Calculated properties

Calculations on a (01-12)-oriented TiBe3 surface in R-3m with r2SCAN+rVV10 yield a surface energy γ of 2.71 J/m². Calculations on MnV2F12 in R-3 with r2SCAN+U+rVV10 yield a formation energy of -2.85 eV per atom.